Calculated properties

With r2SCAN meta-GGA, we obtain for Rh5Zn2Sn [I4/mmm, #139] a width of the hyperbolic frequency range of 0.00 eV and a mean interband ε″ (800–2500 nm) of 55.

With r2SCAN meta-GGA, we obtain for ScMgIrSn [F-43m, #216] a B0 of 128 GPa.

Calculations on CaIn4Ga2 [Cmmm] with r2SCAN meta-GGA yield a number of electrons in occupied 4p states per Ga atom of 2.4 and a band center ε_4p − EF of occupied Ga states of -3.15 eV.

With r2SCAN meta-GGA, we obtain for Bi2Pd(SeO3)4 [P21/c, #14] a splitting of the top two valence bands of 0.00 eV.